With transition-state theory on r²SCAN+rVV10, we obtain for the reaction Ru(PhEt)(Et-chd) → Ru(PhEt)* + Et-chd (Ru(PhEt)(Et-chd) = (1-ethyl-1,4-cyclohexadiene)(ethylbenzene)ruthenium) on clean, unfunctionalized surface of amorphous HfO2 (1.19 nm² supercell, gas pressure 10 Pa) (remark: this method missed its lab check on sticking probabilities; a lower path may exist; crowded by its periodic images; one patch of a glass that a learned potential made) a log10 of the net rate per site in s⁻¹ at 150 °C, ignoring competing reactions of -3.6, a log10 of the net rate per site in s⁻¹ at 250 °C, ignoring competing reactions of -0.1, a log10 of the net rate per site in s⁻¹ at 350 °C, ignoring competing reactions of 1.1 and a log10 of the net rate per site in s⁻¹ at 450 °C, ignoring competing reactions of 1.1.